First-principles data

Crystal; System; Method; Remark; Shift in electron barrier height (positive if the EWF increases) [eV]
La-for-Ti substitution in the TiN(001)/a-HfO2/TiN(001) stack; 0.7 Å from the electrode's outer plane at interface 1, at a site bonded to 5 N + 1 O, 8.6×10¹³ per cm²; r²SCAN; "one site in one model; only its sign was checked against measurements"; -0.07
H on O's site in a stack of amorphous Ta2O5 between TiN(001) electrodes with 5.2 more O per nm²; 2.3 Å from the electrode's outer plane at interface 1, at a site bonded to 1 Ta + 1 Ti, 8.6×10¹³ per cm²; LAK; "one site in one model; the defect moves or rebonds away from this site; includes a wider rearrangement of the stack; only its sign was checked against measurements"; -0.15